{"formula": "Sr2AgAs", "sg": "Fm-3m", "xc": "BEEF-vdW", "calculated direct gap E_g,dir [eV]": 0.338}
{"formula": "W5Pt", "sg": "Cmmm", "xc": "MACE-MPA-0 (machine-learned potential)", "K_0 [GPa]": 271}
{"formula": "Sc2In2N", "sg": "R-3m", "xc": "MACE-MPA-0 (machine-learned potential)", "lowest ω_opt(Γ) (< 0 if imaginary) [1/cm]": 40.29}
{"formula": "TaRhNiCu", "sg": "I-4m2", "xc": "optB88-vdW", "calculated VBM–CBM gap [eV]": 0.0}